* monoclinic lanthanum titanium niobium oxide LaTiNbO6 in C2, electron transport: r2SCAN + spin-orbit coupling (remark: The electrons are so heavy that they may hop rather than move in bands, which the calculation assumes) Seebeck coefficient α for a doping density of 1e+18/cm³ at 300 K -726 μV K⁻¹, Seebeck coefficient α for a doping density of 1e+19/cm³ at 300 K -527 μV K⁻¹, Seebeck coefficient α for a doping density of 1e+20/cm³ at 300 K -331 μV K⁻¹, Seebeck coefficient α for a doping density of 1e+21/cm³ at 300 K -149 μV K⁻¹
* MgS in R3m, holes: HSE06 + spin-orbit coupling Seebeck coefficient α for a doping density of 1e+18/cm³ at 300 K 621 μV K⁻¹, Seebeck coefficient α for a doping density of 1e+19/cm³ at 300 K 424 μV K⁻¹, Seebeck coefficient α for a doping density of 1e+20/cm³ at 300 K 240 μV K⁻¹, Seebeck coefficient α for a doping density of 1e+21/cm³ at 300 K 112 μV K⁻¹
* orthorhombic barium copper phosphide BaCu2P4 in Fddd, valence-band holes: HSE06 + spin-orbit coupling Seebeck coefficient α for a doping density of 1e+18/cm³ at 300 K 0 μV K⁻¹, Seebeck coefficient α for a doping density of 1e+19/cm³ at 300 K 1 μV K⁻¹, Seebeck coefficient α for a doping density of 1e+20/cm³ at 300 K 16 μV K⁻¹, Seebeck coefficient α for a doping density of 1e+21/cm³ at 300 K 34 μV K⁻¹
* Al2GeO5 in Cmcm, holes: r2SCAN + spin-orbit coupling Seebeck coefficient α for a doping density of 1e+18/cm³ at 300 K 689 μV K⁻¹, Seebeck coefficient α for a doping density of 1e+19/cm³ at 300 K 492 μV K⁻¹, Seebeck coefficient α for a doping density of 1e+20/cm³ at 300 K 303 μV K⁻¹, Seebeck coefficient α for a doping density of 1e+21/cm³ at 300 K 164 μV K⁻¹
* monoclinic Ag2GeF6 (silver hexafluorogermanate) in P21/c, electron transport: HSE06 + spin-orbit coupling Seebeck coefficient α for a doping density of 1e+18/cm³ at 300 K -412 μV K⁻¹, Seebeck coefficient α for a doping density of 1e+19/cm³ at 300 K -221 μV K⁻¹, Seebeck coefficient α for a doping density of 1e+20/cm³ at 300 K -73 μV K⁻¹
* Zn2SnSiN4 in Pmn21, holes: HSE06 + spin-orbit coupling Seebeck coefficient α for a doping density of 1e+18/cm³ at 300 K 610 μV K⁻¹, Seebeck coefficient α for a doping density of 1e+19/cm³ at 300 K 413 μV K⁻¹, Seebeck coefficient α for a doping density of 1e+20/cm³ at 300 K 224 μV K⁻¹, Seebeck coefficient α for a doping density of 1e+21/cm³ at 300 K 72 μV K⁻¹
* orpiment (As2S3) in P21/c, electrons: r2SCAN + spin-orbit coupling Seebeck coefficient α for a doping density of 1e+18/cm³ at 300 K -644 μV K⁻¹, Seebeck coefficient α for a doping density of 1e+19/cm³ at 300 K -446 μV K⁻¹, Seebeck coefficient α for a doping density of 1e+20/cm³ at 300 K -251 μV K⁻¹, Seebeck coefficient α for a doping density of 1e+21/cm³ at 300 K -79 μV K⁻¹
* double perovskite Ba2CaMoO6, electron transport: HSE06 + spin-orbit coupling Seebeck coefficient α for a doping density of 1e+18/cm³ at 300 K -594 μV K⁻¹, Seebeck coefficient α for a doping density of 1e+19/cm³ at 300 K -397 μV K⁻¹, Seebeck coefficient α for a doping density of 1e+20/cm³ at 300 K -207 μV K⁻¹, Seebeck coefficient α for a doping density of 1e+21/cm³ at 300 K -67 μV K⁻¹
* trigonal yttrium scandium tungsten oxide YScWO6 in P-31c, electron transport: r2SCAN + spin-orbit coupling Seebeck coefficient α for a doping density of 1e+18/cm³ at 300 K -690 μV K⁻¹, Seebeck coefficient α for a doping density of 1e+19/cm³ at 300 K -493 μV K⁻¹, Seebeck coefficient α for a doping density of 1e+20/cm³ at 300 K -306 μV K⁻¹, Seebeck coefficient α for a doping density of 1e+21/cm³ at 300 K -151 μV K⁻¹
* tetragonal AcOBr (actinium oxybromide) in P4/nmm, valence-band holes: r2SCAN + spin-orbit coupling Seebeck coefficient α for a doping density of 1e+18/cm³ at 300 K 501 μV K⁻¹, Seebeck coefficient α for a doping density of 1e+19/cm³ at 300 K 309 μV K⁻¹, Seebeck coefficient α for a doping density of 1e+20/cm³ at 300 K 158 μV K⁻¹, Seebeck coefficient α for a doping density of 1e+21/cm³ at 300 K 94 μV K⁻¹
* rhombohedral Nb2O3 (diniobium trioxide) in R-3, electron transport: HSE06 + spin-orbit coupling (remark: The electrons are so heavy that they may hop rather than move in bands, which the calculation assumes) Seebeck coefficient α for a doping density of 1e+18/cm³ at 300 K -770 μV K⁻¹, Seebeck coefficient α for a doping density of 1e+19/cm³ at 300 K -574 μV K⁻¹, Seebeck coefficient α for a doping density of 1e+20/cm³ at 300 K -375 μV K⁻¹, Seebeck coefficient α for a doping density of 1e+21/cm³ at 300 K -172 μV K⁻¹
* topaz (Al2SiO4F2), electron transport: r2SCAN + spin-orbit coupling Seebeck coefficient α for a doping density of 1e+18/cm³ at 300 K -393 μV K⁻¹, Seebeck coefficient α for a doping density of 1e+19/cm³ at 300 K -203 μV K⁻¹, Seebeck coefficient α for a doping density of 1e+20/cm³ at 300 K -63 μV K⁻¹